DFT results

regular Si–O bond in the interfacial region of Si4O5N2 on Si(001), 1.4 Å into the amorphous Si4O5N2 from interface 1, total charge 0, reaction: among the atoms of Si-O + HF, a step that breaks F-H and forms Si-F and O-H
functional: DFT (r2SCAN)
remark: one path at one site in one model; not checked against measurements
relative energy of the initial state (zero: separated neutral site and HF gas molecule): -0.39 eV
final-state energy relative to the isolated neutral site and gas-phase HF: 0.10 eV

O-site vacancy near the SiO2 (nitrided)/SiC (4H, polar faces) interface, 2.1 Å into the amorphous SiO2 from interface 1, the Si face, (0001), of 4H-SiC against nitrided SiO2, total charge 0, reaction: Si-Si + HF → Si-F + H-Si
functional: r2SCAN+rVV10
remark: one path at one site in one model; an end point may not be fully relaxed; not checked against measurements
relative energy of the initial state (zero: separated neutral site and HF gas molecule): -0.51 eV
TS energy referenced to the separated reactants, neutral site and gas-phase HF: 0.30 eV
final-state energy relative to the isolated neutral site and gas-phase HF: -2.98 eV

unbroken Si–O bond near the interface of nitrided SiO2 on (001) silicon, 0.9 Å into the amorphous SiO2 from interface 1, total charge 0, reaction: among the atoms of Si-O + HF, a step that breaks F-H and forms Si-F and O-H
functional: DFT (r2SCAN)
remark: one path at one site in one model; not checked against measurements
relative energy of the initial state (zero: separated neutral site and HF gas molecule): -0.27 eV
final-state energy relative to the isolated neutral site and gas-phase HF: 0.74 eV